Calculated properties

formula, system, theory, remark, on-site spring constant k_min of silicon in the most compliant direction [eV/Å²], middle eigenvalue of the on-site force-constant matrix of Si [eV/Å²], Si self-force constant along the stiffest principal axis [eV/Å²]
wurtzite gallium nitride, "silicon interstitial, defect charge of +2", r2SCAN, its structure depends on the supercell's size, 20.4, 26.6, 33.1